First-principles data

gaseous SnO(OH), name: hydroxooxotin; ωB97M-V//ωB97X-D3(BJ); O(2p) character of the attached electron's orbital at the anion's equilibrium geometry 82 %; Sn(5s) character of the attached electron's orbital at the anion's equilibrium geometry 7 %; Sn(5p) character of the attached electron's orbital at the anion's equilibrium geometry 6 %; excess-electron orbital RMS radius (optimised anion) 1.6 Å
gaseous IrO2Br, name: bromodioxoiridium; ωB97M-V//ωB97X-D3(BJ); O(2p) character of the attached electron's orbital at the anion's equilibrium geometry 51 %; Ir(5d) character of the attached electron's orbital at the anion's equilibrium geometry 48 %; excess-electron orbital RMS radius (optimised anion) 1.4 Å
gaseous SbO2Br, name: bromodioxoantimony; ωB97M-V//ωB97X-D3(BJ); O(2p) character of the attached electron's orbital at the anion's equilibrium geometry 61 %; Sb(5s) character of the attached electron's orbital at the anion's equilibrium geometry 14 %; Sb(5p) character of the attached electron's orbital at the anion's equilibrium geometry 11 %; Br(4p) character of the attached electron's orbital at the anion's equilibrium geometry 10 %; proportion of the added electron's orbital lying outside the occupied shells of the free atoms at the optimized anion geometry 4 %; excess-electron orbital RMS radius (optimised anion) 1.9 Å
gaseous PO2Br, name: bromodioxophosphorus; ωB97M-V//ωB97X-D3(BJ); O(2p) character of the attached electron's orbital at the anion's equilibrium geometry 31 %; P(3s) character of the attached electron's orbital at the anion's equilibrium geometry 22 %; Br(4p) character of the attached electron's orbital at the anion's equilibrium geometry 21 %; P(3p) character of the attached electron's orbital at the anion's equilibrium geometry 17 %; proportion of the added electron's orbital lying outside the occupied shells of the free atoms at the optimized anion geometry 8 %; excess-electron orbital RMS radius (optimised anion) 1.9 Å
gaseous Ge(O)Me, name: methyloxogermanium; ωB97M-V//ωB97X-D3(BJ); O(2p) character of the attached electron's orbital at the anion's equilibrium geometry 43 %; Ge(4p) character of the attached electron's orbital at the anion's equilibrium geometry 16 %; C(2p) character of the attached electron's orbital at the anion's equilibrium geometry 15 %; Ge(4s) character of the attached electron's orbital at the anion's equilibrium geometry 14 %; proportion of the added electron's orbital lying outside the occupied shells of the free atoms at the optimized anion geometry 6 %; excess-electron orbital RMS radius (optimised anion) 2.0 Å
gaseous As(O)H2, name: dihydridooxoarsenic; ωB97M-V//ωB97X-D3(BJ); O(2p) character of the attached electron's orbital at the anion's equilibrium geometry 63 %; As(4p) character of the attached electron's orbital at the anion's equilibrium geometry 16 %; H(1s) character of the attached electron's orbital at the anion's equilibrium geometry 10 %; As(4s) character of the attached electron's orbital at the anion's equilibrium geometry 7 %; excess-electron orbital RMS radius (optimised anion) 1.7 Å
gaseous SnOI2, name: diiodooxotin; ωB97M-V//ωB97X-D3(BJ); O(2p) character of the attached electron's orbital at the anion's equilibrium geometry 55 %; I(5p) character of the attached electron's orbital at the anion's equilibrium geometry 18 %; Sn(5s) character of the attached electron's orbital at the anion's equilibrium geometry 15 %; Sn(5p) character of the attached electron's orbital at the anion's equilibrium geometry 9 %; excess-electron orbital RMS radius (optimised anion) 2.2 Å
gaseous MgO, name: magnesium monoxide; ωB97M-V//ωB97X-D3(BJ); O(2p) character of the attached electron's orbital at the anion's equilibrium geometry 94 %; proportion of the added electron's orbital lying outside the occupied shells of the free atoms at the optimized anion geometry 6 %; excess-electron orbital RMS radius (optimised anion) 1.1 Å
gaseous PtO2, name: platinum dioxide; ωB97M-V//ωB97X-D3(BJ); O(2p) character of the attached electron's orbital at the anion's equilibrium geometry 59 %; Pt(5d) character of the attached electron's orbital at the anion's equilibrium geometry 40 %; excess-electron orbital RMS radius (optimised anion) 1.5 Å
gaseous TeO3, name: tellurium trioxide; ωB97M-V//ωB97X-D3(BJ); O(2p) character of the attached electron's orbital at the anion's equilibrium geometry 70 %; Te(5s) character of the attached electron's orbital at the anion's equilibrium geometry 12 %; Te(5p) character of the attached electron's orbital at the anion's equilibrium geometry 12 %; proportion of the added electron's orbital lying outside the occupied shells of the free atoms at the optimized anion geometry 6 %; excess-electron orbital RMS radius (optimised anion) 1.8 Å